First-principles data

| Crystal | Space group | Case | Theory | Remark | Result | expt. |
|---|---|---|---|---|---|---|
| monoclinic K2LaSbTe3S | Pm | - | r²SCAN | - | D_calc 4.382 g/cc; average nearest-neighbor distance 3.023 angstrom; unit cell dimension a 7.977 angstrom; cell parameter along the b axis 4.454 angstrom; c-axis length 8.484 angstrom; angle between the a and c axes of the conventional cell 108.6 ° | - |
| hexagonal WSeTe | P63mc | - | r2SCAN+D3(BJ) | - | D_calc 9.465 g/cc; average nearest-neighbor distance 2.601 angstrom; unit cell dimension a 3.414 angstrom; c-axis length 13.57 angstrom; average W-site bond length (6 nearest neighbors) 2.628 angstrom | - |
| orthorhombic Ir2NbVO8 | Pmmm | - | PBEsol | - | D_calc 8.520 g/cc; average nearest-neighbor distance 1.962 angstrom; unit cell dimension a 3.067 angstrom; cell parameter along the b axis 6.437 angstrom; c-axis length 6.478 angstrom | - |
| HgTe | P42/mnm | - | PBEsol | - | D_calc 7.447 g/cc; average nearest-neighbor distance 2.792 angstrom; unit cell dimension a 7.976 angstrom; c-axis length 4.601 angstrom; average Hg-site bond length (4 nearest neighbors) 2.831 angstrom | HgTe (zincblende, F-43m): density = 8.21 g/cm³ |
| trigonal Sr3ZnBi2O9 | P-3m1 | - | r²SCAN | - | D_calc 7.032 g/cc; average nearest-neighbor distance 2.215 angstrom; unit cell dimension a 5.818 angstrom; c-axis length 7.172 angstrom; average Zn-site bond length (6 nearest neighbors) 2.042 angstrom | - |
| Pd5AuBi | P4/mmm | - | r²SCAN | - | D_calc 12.55 g/cc; average nearest-neighbor distance 2.776 angstrom; unit cell dimension a 3.982 angstrom; c-axis length 7.831 angstrom; average Bi-site bond length (8 nearest neighbors) 2.760 angstrom | - |
| tetragonal MnAgGa2Te4 | I-42m | - | PBEsol | - | D_calc 5.644 g/cc; average nearest-neighbor distance 2.655 angstrom; unit cell dimension a 6.255 angstrom; c-axis length 12.22 angstrom; average Ga-site bond length (4 nearest neighbors) 2.701 angstrom | - |
| monoclinic CsGaSe3 | Cc | - | HSE06 | - | D_calc 4.130 g/cc; average nearest-neighbor distance 2.647 angstrom; unit cell dimension a 8.475 angstrom; cell parameter along the b axis 13.17 angstrom; c-axis length 6.961 angstrom; angle between the a and c axes of the conventional cell 114.5 ° | - |
| orthorhombic SnBrI | Pnma | - | rVV10 | - | D_calc 5.196 g/cc; average nearest-neighbor distance 2.959 angstrom; unit cell dimension a 8.867 angstrom; cell parameter along the b axis 4.423 angstrom; c-axis length 10.61 angstrom; average Br-site bond length (3 nearest neighbors) 3.063 angstrom | - |
| trigonal ZrPtSe2Te2 | P-3m1 | - | r2SCAN+rVV10 | - | D_calc 7.623 g/cc; average nearest-neighbor distance 2.711 angstrom; unit cell dimension a 3.827 angstrom; c-axis length 12.02 angstrom; average Zr-site bond length (6 nearest neighbors) 2.883 angstrom | - |
| Co5NiIn6 | Cmmm | - | r²SCAN | - | D_calc 9.497 g/cc; average nearest-neighbor distance 2.692 angstrom; unit cell dimension a 4.407 angstrom; cell parameter along the b axis 13.23 angstrom; c-axis length 6.251 angstrom; average In-site bond length (8 nearest neighbors) 2.702 angstrom | - |
| KS | P63/mmc | started as NiAs type | r²SCAN | - | D_calc 2.071 g/cc; average nearest-neighbor distance 3.174 angstrom; unit cell dimension a 3.782 angstrom; c-axis length 9.213 angstrom; shortest K nearest-neighbor distance 3.174 angstrom | KS (P-62m): density = 1.973 g/cm³ |
| trigonal AuNi8CuSn2 | P3m1 | - | r²SCAN | - | D_calc 10.62 g/cc; average nearest-neighbor distance 2.512 angstrom; unit cell dimension a 4.142 angstrom; c-axis length 10.18 angstrom; average Au-site bond length (8 nearest neighbors) 2.535 angstrom | - |
| tetragonal Mg5Zr3 | I4/mmm | - | r²SCAN | - | D_calc 3.706 g/cc; average nearest-neighbor distance 3.077 angstrom; unit cell dimension a 4.345 angstrom; c-axis length 18.76 angstrom; mean first-shell distance at the Zr site 3.298 angstrom | - |
| monoclinic C7H8S | P21 | - | rVV10 | - | D_calc 1.268 g/cc; average nearest-neighbor distance 1.146 angstrom; unit cell dimension a 5.281 angstrom; cell parameter along the b axis 5.140 angstrom; c-axis length 12.02 angstrom; angle between the a and c axes of the conventional cell 94.45 ° | - |
| HfSi2O6 | C2 | - | r²SCAN | - | D_calc 4.009 g/cc; average nearest-neighbor distance 1.651 angstrom; unit cell dimension a 9.809 angstrom; cell parameter along the b axis 4.863 angstrom; c-axis length 5.747 angstrom; angle between the a and c axes of the conventional cell 92.27 ° | - |
| ScMnRuGe2 | I-4m2 | - | PBEsol | - | D_calc 7.199 g/cc; average nearest-neighbor distance 2.530 angstrom; unit cell dimension a 3.900 angstrom; c-axis length 10.50 angstrom; average Sc-site bond length (16 nearest neighbors) 3.140 angstrom | - |
| tetragonal Hf4CrC2N3 | I4mm | - | PBEsol | not the ground state | D_calc 12.32 g/cc; average nearest-neighbor distance 2.173 angstrom; unit cell dimension a 3.160 angstrom; c-axis length 22.45 angstrom; average Hf-site bond length (6 nearest neighbors) 2.244 angstrom | - |
| monoclinic LaGaTeSe | Pm | - | HSE06 | - | D_calc 6.349 g/cc; average nearest-neighbor distance 2.778 angstrom; unit cell dimension a 4.325 angstrom; cell parameter along the b axis 13.18 angstrom; c-axis length 6.085 angstrom; angle between the a and c axes of the conventional cell 110.1 ° | - |
| FeCo2Al3 | I4/mmm | I4/mmm order with 56% unlike pairs | PBEsol | - | D_calc 6.237 g/cc; average nearest-neighbor distance 2.442 angstrom; unit cell dimension a 3.996 angstrom; c-axis length 16.98 angstrom | - |
| tetragonal HfAl8 | I4/mmm | - | r²SCAN | - | D_calc 4.392 g/cc; average nearest-neighbor distance 2.827 angstrom; unit cell dimension a 8.627 angstrom; c-axis length 4.006 angstrom; average Hf-site bond length (12 nearest neighbors) 2.883 angstrom | - |
| tetragonal Hf4Pd2AgAu5 | I4mm | I4mm order with 50% unlike pairs | r²SCAN | - | D_calc 15.66 g/cc; average nearest-neighbor distance 2.833 angstrom; unit cell dimension a 4.969 angstrom; c-axis length 17.35 angstrom | - |
| TaCu4Al3 | P4/mmm | - | r²SCAN | doubtful | D_calc 8.058 g/cc; average nearest-neighbor distance 2.549 angstrom; unit cell dimension a 2.894 angstrom; average Cu-site bond length (14 nearest neighbors) 2.762 angstrom | - |
| monoclinic Se3Te2 | Cc | - | rev-vdW-DF2 | - | D_calc 4.691 g/cc; average nearest-neighbor distance 2.527 angstrom; unit cell dimension a 8.762 angstrom; cell parameter along the b axis 13.74 angstrom; c-axis length 6.484 angstrom; angle between the a and c axes of the conventional cell 116.8 ° | - |